Simulation summary

PET-OMat-S (machine-learned potential) run on tetragonal TiCoPdGa in I4̄m2, substitutional lead on the gallium site, 1 of 8 replaced finished: substitution energy = 1.87 eV
HSE06 run on monoclinic V₃Mo₃B₄ in C2, substitutional chromium on the vanadium site (6-fold site), 1 of 9 replaced (remark: doubtful: it includes the strain energy of another functional's geometry) finished: substitution energy = 2.18 eV
MACE-MPA-0 (machine-learned potential) run on RhPd6Ni in P4/mmm, Co substituting for Rh, 1 in 4 finished: substitution energy = -0.12 eV
r2SCAN+D3(BJ)-ATM+SOC run on Sc2Hf2Ir3 in R-3m, Ag substituting for Ir (11-fold site), 1 in 21 (remark: doubtful: it includes the strain energy of another functional's geometry) finished: substitution energy = 2.69 eV
SevenNet-0 (machine-learned potential) run on stannite-type copper cadmium tin selenide, substitutional silicon on the selenium site, 1 of 16 replaced finished: substitution energy = 1.84 eV
mBEEF run on cubic Zr₄Ni₇Ge₆ in Im3̄m, substitutional antimony on the germanium site, 1 of 12 replaced (remark: doubtful: it includes the strain energy of another functional's geometry) finished: substitution energy = 0.49 eV
PBEsol run on orthorhombic Pt₅Al₃ in Pbam, substitutional arsenic on the aluminum site (next to 2 Al and 10 Pt), 1 of 12 replaced finished: substitution energy = 2.78 eV
PBEsol run on tetragonal Hf₂ZrNi in P4/mmm, substitutional cobalt on the nickel site, 1 of 8 replaced finished: substitution energy = 0.15 eV
HSE06 run on ZrCu2Ga in P63/mmc, Nb substituting for Zr, 1 in 8 finished: substitution energy = 1.22 eV
r2SCAN+SOC run on tetragonal Ni₅SnGe in P4/mmm, substitutional arsenic on the germanium site, 1 of 4 replaced finished: substitution energy = -0.37 eV
MACE-MPA-0+D3(BJ) (machine-learned potential) run on tetragonal Cu₂ZnGeTe₄ in I4̄2m, substitutional tin on the zinc site, 1 of 4 replaced finished: substitution energy = 0.91 eV
PBEsol run on rhombohedral NaBiF₆ (sodium hexafluorobismuthate) in R3̄, substitutional magnesium on the sodium site, 1 of 4 replaced finished: substitution energy = -2.46 eV
PBEsol run on rhombohedral Ga₃AlAs₄ in R3m, substitutional silicon on the aluminum site (site 2 of 2), 1 of 6 replaced (remark: doubtful: it relaxed to a cell whose proportions differ from the given one's by over 8%) finished: substitution energy = 1.59 eV
r2SCAN+D3(BJ) run on In3GaAs4 in P-4m2, Zn substituting for In (site 3 of 3), 1 in 12 (remark: doubtful: it includes the strain energy of another functional's geometry) finished: substitution energy = 0.73 eV
PBEsol run on hexagonal TiNi₂ in P6₃/mmc, substitutional aluminum on the nickel site (site 1 of 2), 1 of 24 replaced finished: substitution energy = -0.76 eV
PET-MAD-S 1.6 (machine-learned potential) run on L12 TiPt3 in Pm-3m, Y substituting for Pt, 1 in 24 finished: substitution energy = 0.67 eV
r2SCAN+SOC run on D019 Ti3In in P63/mmc, Pb substituting for In, 1 in 6 finished: substitution energy = 0.20 eV
SevenNet-l3i5 (machine-learned potential) run on EuHBr in P4/nmm, S substituting for Br, 1 in 8 finished: substitution energy = 0.21 eV
HSE06 run on orthorhombic SrMgInAl₂ in Imm2, substitutional barium on the strontium site, 1 of 9 replaced (remark: doubtful: it includes the strain energy of another functional's geometry) finished: substitution energy = -0.10 eV
r2SCAN+rVV10 run on β-mercury sulfide, substitutional lead on the mercury site, 1 of 16 replaced finished: substitution energy = -0.23 eV
PBEsol run on monoclinic Al₅P₄Sb in Cm, substitutional gallium on the aluminum site (site 5 of 5), 1 of 25 replaced finished: substitution energy = 0.17 eV
vdW-DF-C09 run on hexagonal Hf₂S (dihafnium sulfide) in P6₃/mmc, substitutional molybdenum on the hafnium site, 1 of 16 replaced (remark: doubtful: it includes the strain energy of another functional's geometry) finished: substitution energy = 1.88 eV
r²SCAN run on Ba5NbN4F2 in Amm2, O substituting for N (4-fold site), 1 in 16 finished: substitution energy = -2.86 eV
HSE06 run on triclinic In₃Ga₄As₂Sb₅ in P1, substitutional germanium on the arsenic site (next to 3 Ga and 1 In), 1 of 4 replaced (remark: doubtful) finished: substitution energy = 1.12 eV
HSE06 run on B4P2AsSb in P-4m2, Te substituting for As, 1 in 8 (remark: doubtful: it includes the strain energy of another functional's geometry) finished: substitution energy = 2.82 eV
PBEsol run on wurtzite-derived beryllium silicon nitride, substitutional arsenic on the nitrogen site (site 2 of 2), 1 of 32 replaced (remark: doubtful: the cell isn't fully relaxed) finished: substitution energy = 6.36 eV
HSE06 run on monoclinic Pt₃In in C2/m, substitutional tin on the indium site, 1 of 8 replaced finished: substitution energy = 0.10 eV
MACE-MPA-0 (machine-learned potential) run on orthorhombic Mo₅RuPtAl in Pmm2, substitutional palladium on the platinum site, 1 of 4 replaced finished: substitution energy = 0.59 eV
vdW-DF-cx run on monoclinic La₃Co₂Sn₇ in P2/m, substitutional platinum on the cobalt site, 1 of 4 replaced (remark: doubtful: it includes the strain energy of another functional's geometry) finished: substitution energy = -0.97 eV
PBEsol run on marcasite-type ruthenium dinitride, substitutional copper on the ruthenium site, 1 of 8 replaced finished: substitution energy = 0.97 eV
BEEF-vdW run on rutile lead dioxide, substitutional niobium on the lead site, 1 of 8 replaced finished: substitution energy = -6.54 eV
PBEsol run on orthorhombic CdSnO₃ (cadmium metastannate) in Pnma, substitutional gallium on the tin site, 1 of 8 replaced finished: substitution energy = 1.68 eV